Simulation summary

a mean-field microkinetic model on rev-vdW-DF2 (worse than guessing on published processes) predicts that two-step thermal ALD of Rh on Rh(111), with a [RhCl(CO)2]2 dose followed by a Zn(C2H5)2 dose (doses: 10 Pa for 2 s then 100 Pa for 10 s, with 5 s purges) (remark: this model missed its lab check; the model has no sink for the precursor's carbon, so any that stays limits growth; saturation is unsure, as dense layers rebuild the surface; by-products leave only because the model's crowding weakens their binding; self-limited growth, with solid C favoured) has a net areal density of Rh atoms added per cycle at 200 °C of 13 atoms/nm².
a mean-field microkinetic model on rev-vdW-DF2 (worse than guessing on published processes) gives thermal ALD of RhSi on Si-terminated MnP-type RhSi(011) (axes b < a < c) from [RhCl(PF3)2]2, then SiCl4, then H2 (doses: 10 Pa for 2 s then 100 Pa for 10 s then 100 Pa for 10 s, with 5 s purges) (remark: this model missed its lab check; growth from the precursor alone may be false; saturation is unsure, as dense layers rebuild the surface; self-limited growth, off the film's composition) a net areal density of Rh atoms added per cycle at 300 °C of 3.2 atoms/nm², a net areal density of Si atoms added per cycle at 300 °C of 0.00 atoms/nm², a net areal density of Rh atoms added per cycle at 400 °C of 10 atoms/nm² and a net areal density of Si atoms added per cycle at 400 °C of 0.00 atoms/nm².